DFT results

At the r²SCAN+rVV10 level, HfI4 adsorbed on Si(100)-(2×1), with one H on each dimer atom (1.18 nm² cell) shows a shortest distance from the molecule's Hf to the surface's H of 3.08 Å.